When the (101) surface of Al4Si (I4/m) (13.5 Å film) is calculated with DFT-LDA (remark: doubtful), the density of states within about 0.2 eV of the Fermi energy is 0.371 states/eV per atom. When the (110) surface of TiNbVIr (F-43m) (13.1 Å film) is calculated with DFT (r2SCAN), the density of states within about 0.2 eV of the Fermi energy is 0.804 states/eV per atom. We ran DFT-LDA on a (100) thin film of Ca2Pd2Bi (thickness ≈ 8 Å, indices referred to the ordered cell, Ba substituted for the outermost Ca) (remark: doubtful) and found that its density of states within about 0.2 eV of the Fermi energy is 0.412 states/eV per atom. We ran DFT (r2SCAN) on a (100)-oriented surface of TaWN (P4/nmm) (7.7 Å thin film) (remark: doubtful) and found that its density of states within about 0.2 eV of the Fermi energy is 0.563 states/eV per atom. When a (100)-oriented surface of YPtAg2 (I4/mmm) (8.0 Å thin film) is calculated with hybrid DFT (HSE06), the density of states within about 0.2 eV of the Fermi energy is 0.397 states/eV per atom. When a (11-20)-oriented surface of LaYBiTe (R3m) (6.7 Å thin film) is calculated with DFT-LDA, the density of states within about 0.2 eV of the Fermi energy is 0.520 states/eV per atom. When a (110)-oriented surface of Ti2MoMn3 (P4/mmm) (6.2 Å thin film) is calculated with DFT (PBEsol), the density of states within about 0.2 eV of the Fermi energy is 1.094 states/eV per atom, the spin polarisation in the vicinity of the Fermi level is -33.98 % and the maximum local spin moment is 2.026 μB. When Y3GaSi3 (Imm2) is calculated with HISS, the density of states within about 0.2 eV of the Fermi energy is 0.293 states/eV per atom.